We ran r²SCAN+rVV10 on the reaction OH* + N2H4 → NHNH2* + H2O (surface group's replacement) on anatase TiO2(001) with a terminal hydroxyl coverage of 4.7 OH/nm² (1.28 nm² cell) and found that its d_Ti-N (new bond, final state) is 1.89 Å.